Calculated properties

* COH on the (111) surface of rhodium: RPBE//rev-vdW-DF2 (remark: the same calculation in rev-vdW-DF2 missed its lab check) formation energy taking CH4(g), H2O(g) and H2(g) as reference states 1.49 eV
* WO(CH3)Cl3 on the (110) surface of tungsten: rev-vdW-DF2 (remark: this method missed its lab check; some starts fell apart, so it may be short-lived) formation energy E_f with respect to solid tungsten and gaseous CH4, HCl, H2O and H2 -4.44 eV
* MoCl on Si-terminated Mo3Si(110): optB88-vdW//rev-vdW-DF2 (remark: the same calculation in rev-vdW-DF2 missed its lab check) reaction energy of formation from solid molybdenum, gaseous HCl and gaseous H2 -0.86 eV
* SiCH3(ads) on C-precovered Mo(110) with an C areal density of 12.5 × 10^14 cm⁻², A = 1.12 nm²: rev-vdW-DF2 (remark: this method missed its lab check on clean surfaces; the surface itself rearranges; the layer rearranges into a lower form than its reference; the layer has a lower arrangement that the search missed; may include a further rebuilding of the surface) formation energy taking CH4(g), SiH4(g) and H2(g) as reference states -1.69 eV, shift in adsorption energy vs. the clean surface (positive if weaker) -0.34 eV